DFT results

| Compound | Symmetry | Functional | Result |
|---|---|---|---|
| calcium ruthenium nitride Ca₄RuN₄ | P-1, No. 2 | r2SCAN | mean atomic volume 15.2 Å3/atom |
| cesium lead zinc telluride Cs₂PbZn₂Te₄ | C2/m, No. 12 | r2SCAN | Debye temperature from elastic wave velocities 151.7 K |